First-principles data

According to optB88-vdW//rev-vdW-DF2, the dissociation of adsorbed BOH into adsorbed OH and B on W(110) (remark: not checked against measurements) has a ΔE_rxn (species adsorbed separately) of 0.12 eV.

At the PBEsol on rescaled r2SCAN geometries level, a S interstitial (S(i)) in Rh in Fm-3m (at 1 bar S2, assuming no compound formation) (remark: not checked against measurements) shows a log10 of the equilibrium concentration of dissolved S in atoms per host atom at 100 °C of -22.1, a log10 of the equilibrium concentration of dissolved S in atoms per host atom at 400 °C of -14.6 and a log10 of the equilibrium concentration of dissolved S in atoms per host atom at 800 °C of -11.1.